crystal; space group; method; computed band gap E_g [eV]
RbGaSb₂; Cc, No. 9; G0W0 with spin-orbit coupling; 1.76